Simulation summary

With PBEsol on HSE06 geometries, we obtain for a copper-for-aluminum substitution in corundum (Al$_{2}$O$_{3}$) (charge 0, spin 1, about C3 symmetry, nucleus: Al with 6 O at 1.86 to 1.97 Å, 2.64 Å from the atom with the most spin) (remark: the isotropic part lacks core polarization) an a$_{iso}$(²⁷Al) of -4.14 MHz and a b(²⁷Al) = (A$_{∥}$ − A$_{iso}$)/2 of 0.62 MHz.
Calculations on a native nitrogen interstitial in AlN (charge -2, spin 1/2, about Cs symmetry, nucleus: Al with 5 N at 1.90 to 1.99 Å, 1.9 Å from the atom with the most spin, mean of 2 alike) with PBEsol on HSE06 geometries (remark: this charge is never the stable one; the isotropic part lacks core polarization) yield an a$_{iso}$(²⁷Al) of -23.7 MHz and a b(²⁷Al) = (A$_{∥}$ − A$_{iso}$)/2 of 1.88 MHz.